Formula & Space group & System & Functional & Remark & Result \\
\hline
Zr₂Nb & No. 129 & (100) face, 8.3 Å thick & r2SCAN & - & surface energy 1.83 J m-2 \\
ScCo & No. 221 & (110) face, 6.5 Å thick & PBEsol & doubtful & workfunction 4.02 eV \\
Ag₂Cr₂TiSe₆ & No. 162 & (10-10) face, 10.8 Å thick & PBEsol & - & surface energy 0.55 J m-2 \\
SrCo2Ga2 & I4/mmm & (100) surface, 6.2 Å film & r2SCAN & - & mean nearest-neighbour distance 2.502 angstrom; slab thickness d between the centres of the outermost atoms 4.531 angstrom; minimum atomic pair distance r_min 2.268 angstrom \\
V₄ZnC₂S & No. 187 & (11-20) face, 7.5 Å thick & r2SCAN & - & mean nearest-neighbour distance 2.078 angstrom; slab thickness d between the centres of the outermost atoms 7.167 angstrom; minimum atomic pair distance r_min 1.892 angstrom \\
CsK₂CdF₅ & No. 71 & (010) face, 9.6 Å thick & HSEsol & - & calculated bandgap 5.06 eV \\
Bi₂Sb₄Se₃Te₆ & No. 8 & atomically thin sheet, number of layers: 1 & HSE12s & doubtful & ionization energy 5.43 eV \\
NiF₄ (nickel(IV) fluoride) & No. 2 & - & PBEsol+DMFT & - & largest persistent d-electron local moment in the paramagnet 1.932 μB; instantaneous d-shell moment (maximum over sites) 1.949 μB \\